Calculated properties

Formula; System; Method; Remark; Stable charge across the gap of Ge [e]
missing O atom near the interface of a GeO2 film on Ge(001); a-GeO2 side, 4.1 Å from interface 1, site with 2 Ge nearest neighbors; TASK; "one site in one model; shallow levels aren't counted"; 0.00
missing O atom near the interface of an Al2O3 film on Ge(001); Al2O3 on the top face of Ge(001), site bonded to 1 Al plus 2 Ge in the amorphous Al2O3, 0.4 Å from interface 1; HSE06 hybrid DFT; "one site in one model; shallow levels aren't counted"; 0.00